Simulation summary

Calculations on a (001) slab of trirutile MgTa2O6 (9.3 Å film) with DFT-PBE yield an IP of 7.57 eV.
Calculations on As substituting for Ge in A15 V3Ge in Pm-3n (25% As) with DFT-PBEsol (remark: doubtful) yield a mean density of states in a window of roughly ±0.4 eV centred on EF of 1.021 states/eV per atom.